Calculated properties

## non-crystalline Ga-Zn oxide of metal composition Ga:Zn = 1:2, O atom (neighbours Ga at 1.89 Å (which has 4 O), Ga at 1.90 Å (4 O), Zn at 2.07 Å (4 O)), defect-free, quenched sample 7
r²SCAN results
remark: not checked against measurements; a learned potential made the glass
O 1s binding energy shift in the initial-state approximation, relative to the O mean in the pristine film: 0.26 eV

## individual Y atom on free-standing graphene with a pore-6 defect (six atoms of one ring removed), its 6 edge atoms each decorated with a single F
rev-vdW-DF2 on r2SCAN+rVV10 geometries results
remark: the same calculation in r2SCAN+rVV10 missed its lab check; a lower state that displaces an atom of the sheet isn't counted
adsorption energy at the most stable site, relative to the isolated atom (positive = bound): 2.27 eV
lowest-energy-site energy with respect to an adatom on the pristine monolayer: -0.57 eV